First-principles data

| crystal | symmetry | method | magnetization M [Bohr magnetons per atom] |
|---|---|---|---|
| WFePt2 | P4/mmm | GGA-PBEsol | 0.83 |
| CsKRhF6 | P3m1 | GGA-PBEsol | 0.11 |